Compound, Space group, Case, Theory, Result
anatase (TiO2), -, biaxially strained by +1.5% in the (001) plane, CHGNet 0.3.0+D3(BJ) (machine-learned potential), "energy relative to the unstrained cell 4.077 meV/atom; mean in-plane stress, positive in tension 3.704 GPa"
Co2ZnNb2O8, C2/c, -, PBE+U, formation energy -2.31 eV per atom
Ag5Cl3I2, Immm, biaxially strained by +2% in the (001) plane, GFN1-xTB (tight binding), volume 24.9 Å³ per atom
LiNO2, Imm2, -, PBE0, theoretical smallest direct gap 4.915 eV